{"compound": "SrSc2O4", "space_group": "Cmcm", "system": "K at the Sr position, substitution level 1/6", "method": "DSH", "calculated widest gap near the Fermi level [eV]": 3.071, "calculated gap between filled and empty levels [eV]": 1.619, "net spin moment of the cell [μB]": 1, "largest spin moment on one atom [μB]": 0.518}
{"compound": "CdHg4Se3Te2 (100)", "space_group": "Imm2", "system": "d_slab = 8.9 Å", "method": "HSEsol", "electron affinity [eV]": 4.47}
{"compound": "La2ScPt4Al3", "space_group": "C222", "system": "Hg at the Al position (4-fold site), substitution level 1/9", "method": "PBEsol", "lattice constant a [Å]": 6.054, "lattice constant b [Å]": 6.056, "lattice constant c [Å]": 10.88, "mean distance from the doped site to its 4 nearest neighbours [Å]": 2.865, "change in volume per atom [%]": 0.816}
{"compound": "Sr2Bi3", "space_group": "Immm", "method": "r2SCAN", "elastic Debye temperature [K]": 156.8}
{"compound": "LaCoPdSb2", "space_group": "Cmme", "method": "HSE06", "density of states within about 0.4 eV of the Fermi level [states/eV per atom]": 0.322}
{"compound": "Y2Pd5Cu5", "space_group": "Pmmm", "system": "Sr at the Y position (18-fold site), substitution level 1/4", "method": "r²SCAN+SOC", "remark": "doubtful: it includes the strain energy of another functional's geometry", "substitution energy [eV]": 0.91}
{"compound": "Ca2Au3Zn6 (10-10)", "space_group": "P-62m", "system": "d_slab = 6.6 Å", "method": "r2SCAN", "work function [eV]": 3.66}
{"compound": "Mg2Cd4SeS4Te", "space_group": "Cm", "method": "r2SCAN", "formation energy [eV/atom]": -0.97}
{"compound": "HBiSe2O6", "space_group": "Cc", "method": "LDA", "calculated smallest direct gap [eV]": 3.765}
{"compound": "CuCdHgAlSe4", "space_group": "I-4", "method": "SCAN", "calculated band gap [eV]": 0.40}
{"compound": "Ag2GeS2Se (110)", "space_group": "Cmc21", "system": "d_slab = 12.0 Å", "method": "HSE12s", "calculated smallest direct gap [eV]": 2.204}
{"compound": "La4PoTe3", "space_group": "Pm-3m", "system": "Bi at the Po position, substitution level 1/4", "method": "r2SCAN", "remark": "doubtful", "substitution energy [eV]": 0.24}
{"compound": "Si3Ge2Sn", "space_group": "I-4m2", "system": "As substituting for Sn, 20% As", "method": "LDA", "calculated widest gap near the Fermi level [eV]": 0.355, "calculated gap between filled and empty levels [eV]": 0.000}
{"compound": "Ba2AgO4 (001)", "space_group": "I4/mmm", "system": "d_slab = 6.4 Å", "method": "r2SCAN", "mean distance to the nearest neighbour [Å]": 2.265, "distance between the film's outermost nuclei [Å]": 4.082, "shortest distance between two atoms [Å]": 2.041}
{"compound": "L12 AgCu3", "space_group": "Pm-3m", "system": "(111) surface, 8.6 Å film", "method": "EAM (force field)", "surface energy [J/m2]": 1.06}
{"compound": "ZrTiSe3Te", "space_group": "P3m1", "system": "neutral missing Te atom, 54 atoms per supercell", "method": "r2SCAN", "density of states within about 0.4 eV of the Fermi level [states/eV per atom]": 0.374}
{"compound": "Pd8Cu2In (100)", "space_group": "C2/m", "system": "d_slab = 6.6 Å", "method": "SOGGA", "remark": "doubtful: it includes the strain energy of another functional's geometry", "surface energy [J/m2]": 2.01}
{"compound": "B4P3As", "space_group": "Amm2", "system": "neutral missing B atom (next to 1 As and 3 P), 32 atoms per supercell", "method": "PBEsol", "remark": "doubtful", "net spin moment of the cell [μB]": 0.436, "largest spin moment on one atom [μB]": 0.042}
{"compound": "Zr5GaSn2 (100)", "space_group": "I4/mcm", "system": "d_slab = 11.1 Å", "method": "r2SCAN", "surface energy [J/m2]": 1.66}
{"compound": "Pt8PdCu2 (100)", "space_group": "C2/m", "system": "d_slab = 13.4 Å", "method": "HISS", "remark": "doubtful: it includes the strain energy of another functional's geometry", "surface energy [J/m2]": 2.00}
{"compound": "Ti6PdSn", "space_group": "Pm-3", "system": "neutral Ti-on-Sn antisite, 32-atom host supercell, chemical potentials taken from the elemental phases", "method": "optB88-vdW", "remark": "doubtful: it includes the strain energy of another functional's geometry", "formation energy [eV]": 1.01}
{"compound": "Ti3Hf2C2N3", "space_group": "Imm2", "system": "neutral Hf-on-Ti antisite (site 1 of 3), 50 atoms per supercell", "method": "HSE12", "density of states within about 0.4 eV of the Fermi level [states/eV per atom]": 0.252}
{"compound": "Cu2GeSe2Te", "space_group": "Imm2", "method": "PET-MAD-S 1.6 (machine-learned potential)", "volume [Å³/atom]": 23.2}
{"compound": "AgPS (100)", "space_group": "Pnma", "system": "d_slab = 5.9 Å", "method": "MS-B86bl", "calculated band gap [eV]": 0.21}
{"compound": "BaAg2GaSn (100)", "space_group": "P4/nmm", "system": "d_slab = 11.8 Å", "method": "r²SCAN+SOC", "density of states within about 0.2 eV of the Fermi level [states/eV per atom]": 0.547}
{"compound": "ZnNbF6 (11-20)", "space_group": "R-3", "system": "d_slab = 10.5 Å", "method": "HSE06", "electron affinity [eV]": 4.14}
{"compound": "YZnGa3", "system": "(100) film, approximately 8 Å thick", "method": "PBEsol", "work function [eV]": 4.24}
{"compound": "In5AlP5Sb", "space_group": "P3m1", "system": "neutral Al vacancy, 48-atom cell", "method": "LDA", "remark": "doubtful: the moment doesn't fit the electron count, so bands are partly filled on this k-mesh", "net spin moment of the cell [μB]": 1.444, "largest spin moment on one atom [μB]": 0.555}
{"compound": "Nb6WZn", "space_group": "I4/mmm", "system": "Cu at the Zn position, substitution level 1/4", "method": "r²SCAN+SOC", "density of states within about 0.4 eV of the Fermi level [states/eV per atom]": 0.955}
{"compound": "CaAuBi", "space_group": "Cmc21", "method": "HSE06", "remark": "doubtful: the average over energy may be far from the value at the Fermi level itself, and can even change the other way", "density of states within about 0.4 eV of the Fermi level [states/eV per atom]": 0.108}
{"compound": "Ba2SnBi2 (100)", "space_group": "P4/mbm", "system": "d_slab = 12.6 Å", "method": "r2SCAN", "remark": "doubtful: the reference from which the result counts may be unsound", "surface energy [J/m2]": 0.37}
{"compound": "La6AlBi", "space_group": "P4/mmm", "method": "optB86b-vdW", "density of states within about 0.4 eV of the Fermi level [states/eV per atom]": 1.266}